Calculations on the etch step (*NH)(*O)2SiF + H2O(g) → (*O)2SiF(OH)···*NH2 (H2O adding across the Si-N back bond; NH in place of one of the site's O neighbours) on hydroxylated α-cristobalite SiO2(101) surface with a single-silanol density of 4.9 OH/nm² (simulation cell with a 1.63 nm² cross-section parallel to the surface) with r²SCAN+rVV10 (remark: not checked against measurements) yield a binding energy of the reactant on the surface before reaction (negative if bound) of -0.68 eV and a reaction energy from the separated reactants to the product of -0.24 eV.